DFT results

the reaction Rh(CH2CHCHCH2)* + O* → Rh(CH2CHCHCH)* + OH* on Rh(111)
functional: harmonic transition-state theory on RPBE//rev-vdW-DF2
log₁₀(k_1/s⁻¹), forward step, per site with θ = 1 for each adsorbed reactant, T = 200 °C: -0.2
log₁₀(k_1/s⁻¹), forward step, per site with θ = 1 for each adsorbed reactant, T = 300 °C: 2.1
log₁₀(k_1/s⁻¹), forward step, per site with θ = 1 for each adsorbed reactant, T = 400 °C: 3.8
log10 of the reverse rate constant in s⁻¹ at 300 °C, per site at unit coverages: 5.6

the gas-phase ion-pair formation e⁻ + GaH(OMe)2 → Ga(OMe)2⁺ + H⁻ + e⁻
functional: r2SCAN-D4//ωB97X-D3(BJ)
remark: not checked against measurements
0 K thermochemical limit for the reaction: 10.08 eV